According to LDA, Bi2Se2Te (R3m) (remark: doubtful: it includes the strain energy of another functional's geometry) has a relative total energy (R-3m phase taken as zero) of -39.43 meV/atom.

According to rev-vdW-DF2, BSe (Fmm2) has a relative total energy (R-3m phase taken as zero) of 19.61 meV/atom.

According to LDA, diyttrium carbide (Cmcm) (remark: doubtful: it includes the strain energy of another functional's geometry) has a relative total energy (R-3m phase taken as zero) of 87.17 meV/atom.

At the r²SCAN level, silver aluminum sulfide (P3m1) shows a relative total energy (R-3m phase taken as zero) of 19.52 meV/atom.